First-principles data

HSE06 gives ZnPtSr2 [Amm2] a calculated band gap of 0.0 eV. DD-RSH-CAM predicts that AlS (aluminum monosulfide) [P63/mmc] has a calculated band gap of 3.0 eV.